Crystal  Symmetry  Case  Functional  Remark  Result
Ba2CaPbNb4O12  I4/mmm  -  SevenNet-0 (machine-learned potential)  -  arithmetic mean of the Voigt and Reuss shear moduli 59.32 GPa; Hill Young's modulus E_H 159.3 GPa; highest zone-center phonon frequency of the computed cell 693.0 cm⁻¹; isotropic Poisson ratio (VRH) 0.343; aggregate compressional wave velocity V_P 6.194 km/s; transverse acoustic velocity v_T in polycrystalline form 3.029 km/s
Ta2Nb4CN2  C2  -  WC  -  density of states within about 0.4 eV of the Fermi energy 0.363 states/eV per atom
CoRuSi4  Pmmn  -  r2SCAN meta-GGA  -  density of states within about 0.4 eV of the Fermi energy 0.254 states/eV per atom
AgCuS  Cmcm  (100) surface, 3.9 Å thick film  vdW-DF-C09  doubtful: it includes the strain energy of another functional's geometry  specific surface energy 0.69 J/m^2